DFT results

Task: estimate the B2GP-PLYP-D3(BJ)//ωB97X-D3(BJ) result for the gas-phase dissociation AcOtBu → OtBu + CH3CO (parent molecule: tert-butyl acetate) (remark: not checked against measurements).
Answer: bond strength (BDE, 0 K) 4.17 eV

Q: What does CCSD(T)//ωB97X-D3(BJ) give for the fragmentation of SbF into antimony and fluorine atoms in the vapor phase (remark: not checked against measurements)?
A: The bond strength (BDE, 0 K) is 4.08 eV.

Q: What does ωB97M-V//ωB97X-D3(BJ) give for gas-phase TaO2 fragmenting into TaO and atomic oxygen (remark: not checked against measurements)?
A: The bond strength (BDE, 0 K) is 6.51 eV.

Task: estimate the B2GP-PLYP-D3(BJ)//ωB97X-D3(BJ) result for the loss of NH2 from Hf(NH2)3 to give Hf(NH2)2 in the gas phase (remark: not checked against measurements; the spin-orbit correction may lower a closed shell slightly too much).
Answer: bond strength (BDE, 0 K) 4.31 eV

Q: What does ωB97M-V//ωB97X-D3(BJ) give for the gas-phase dissociation ZnEt(CF3) → Zn(CF3) + C2H5 (remark: not checked against measurements)?
A: The bond strength (BDE, 0 K) is 2.91 eV.

Task: estimate the r²SCAN-D4//ωB97X-D3(BJ) result for the loss of SiH3 from SeH(SiH3) to give SeH in the gas phase (remark: not checked against measurements).
Answer: bond strength (BDE, 0 K) 3.11 eV

Task: estimate the CCSD(T)//ωB97X-D3(BJ) result for the gas-phase dissociation MoCp(NH2) → MoCp + NH2 (remark: not checked against measurements).
Answer: bond strength (BDE, 0 K) 4.39 eV

Q: What does r²SCAN-D4//ωB97X-D3(BJ) give for gas-phase PO2 fragmenting into PO and atomic oxygen (remark: not checked against measurements)?
A: The bond strength (BDE, 0 K) is 5.44 eV.

Task: estimate the PBE0-D3(BJ)//ωB97X-D3(BJ) result for gas-phase CrF5 fragmenting into CrF4 and atomic fluorine (remark: not checked against measurements).
Answer: bond strength (BDE, 0 K) 1.14 eV

Q: What does r²SCAN-D4//ωB97X-D3(BJ) give for the gas-phase dissociation TaBr → Ta + Br (remark: not checked against measurements; includes a large, rough spin-orbit shift; a ground state's spin is unsure; an atom's spin-orbit lowering may be too small)?
A: The bond strength (BDE, 0 K) is 3.76 eV.

Q: What does B2GP-PLYP-D3(BJ)//ωB97X-D3(BJ) give for the loss of C2H4 from Ni(C2H4)(CO)2 to give Ni(CO)2 in the gas phase (remark: not checked against measurements)?
A: The bond strength (BDE, 0 K) is 1.56 eV.

Q: What does ωB97M-V//ωB97X-D3(BJ) give for gas-phase IrHF3 fragmenting into IrHF2 and atomic fluorine (remark: not checked against measurements)?
A: The bond strength (BDE, 0 K) is 2.82 eV.